DFT results

With ωB97M-V//ωB97X-D3(BJ), we obtain for gaseous Hf(tBu)Cl3 (name: (tert-butyl)trichlorohafnium) a Hf 5d character of the excess-electron orbital in the relaxed anion of 66 %, a Hf 6s character of the excess-electron orbital in the relaxed anion of 17 %, a Cl 3p character of the excess-electron orbital in the relaxed anion of 7 %, a fraction of the relaxed anion's excess-electron orbital outside the occupied free-atom shells of 8 % and a √⟨r²⟩ of the excess-electron orbital at the anion's equilibrium structure of 1.8 Å.

With rev-vdW-DF2, we obtain for *CNH → *CN + *H over Mo(111) a d(N–H) at the transition state for the bond being cleaved of 1.32 Å, a ν_imag of the transition state (magnitude, slab frozen) of 1243 cm⁻¹, a q_Bader(ads) at the TS of -1.56 e and a ZPE difference between transition state and initial state of -0.17 eV.

With PBEsol + a Boltzmann size-effect model, we obtain for C15 Al2Sc (Fd-3m) (averaged over orientations, single crystal with fully diffuse surfaces) (remark: not checked against measurements; its bulk resistivity comes from a calculation that missed its lab check) a thin-film resistivity at 295 K and 5 nm thickness of 32.1 μΩ-cm, a thin-film resistivity at 295 K and 10 nm thickness of 25.3 μΩ-cm, a thin-film resistivity at 295 K and 20 nm thickness of 21.7 μΩ-cm and a thin-film resistivity at 295 K and 50 nm thickness of 19.6 μΩ-cm.

With r²SCAN, we obtain for the B–C complex (B(Si)–C(O)) in quartz (silicon dioxide) (#154) (charge 0, C1 symmetry, atom: the defect's B, with 2 O and 1 C as neighbours) a largest eigenvalue of the on-site force-constant matrix (all other atoms held fixed) of 50.7 eV/Å², an on-site force constant along the intermediate principal axis (all other atoms fixed) of 46.6 eV/Å² and a minimum principal value of the onsite force-constant tensor Φii (all other atoms clamped) of 15.5 eV/Å².

Calculations on the Cu solute–vacancy exchange jump into a neighboring Ru site of ruthenium metal (Ru) (#194) (2.64 Å hop along (0.33, 0.67, 0.5) in fractional coordinates) with r²SCAN (remark: not checked against measurements) yield a migration barrier of 1.26 eV.

With binary-encounter-Bethe (BEB) theory on Hartree-Fock orbitals with an ωB97M-V threshold, we obtain for gaseous ZnH(SMe) (name: hydrido(methanethiolato)zinc) (remark: not checked against measurements) an electron-impact TICS at 10 eV of 0.240 Å², an electron-impact TICS at 12 eV of 0.941 Å², an electron-impact TICS at 15 eV of 2.31 Å², an electron-impact TICS at 20 eV of 4.57 Å², an electron-impact TICS at 30 eV of 7.49 Å² and an electron-impact TICS at 50 eV of 9.65 Å².

Calculations on half-Heusler MgPtSb with LAK (remark: not checked against measurements) yield an AFS (sum of spin-up and spin-down) of 26.5 Å⁻², a ⟨vF⟩ of 9.41 ×10⁵ m/s and a N(EF) of 0.395 states/(eV atom).

Calculations on substitutional Pd on the Zn site (Pd(Zn)) in B4 zinc(II) oxide (net spin moment: 2 μB for charge +2, 3 μB for charge +1) with DD-r2SCAN yield a charge-state transition level (2+/1+) referenced to the VBM of 0.30 eV and a charge-state transition level (2+/1+) under the CBM of 3.04 eV.